Calculated properties

Er<sub>3</sub>Si<sub>5</sub> on a silicon(110) substrate, with Sc segregated at the interface was studied in r²SCAN, where its specific interface energy γ<sub>i</sub> equals 0.05 J m⁻².
Within r²SCAN, ruthenium diboride on a silicon(111) substrate is found to have a specific interface energy γ<sub>i</sub> of 1.00 J m⁻².
Within r²SCAN, trimolybdenum phosphide on a silicon(111) substrate is found to have a specific interface energy γ<sub>i</sub> of 0.92 J m⁻².
Within r²SCAN, YCu<sub>5</sub> on an aluminum nitride (0001) substrate is found to have a specific interface energy γ<sub>i</sub> of 1.54 J m⁻².